Simulation summary

## (001)-(2×1) surface of Si with a Ge surface layer one atom thick, clean away from the reaction site, reaction PHC(CH3)3* → PH* + H* + CH2C(CH3)2(g) (β-hydride elimination; the group's β H atom goes to a surface Ge atom that is two bonds from its site) at the two atoms of one dimer (Ge-PHC(CH3)3 and Ge-H), 2.36 nm² surface cell
r²SCAN+rVV10 results
new H-Ge bond length in the product: 1.54 angstrom